Computed values

rev-vdW-DF2 predicts that Sn6Se11S (Cm) (remark: doubtful) has an electron effective mass m* of 0.29 m₀.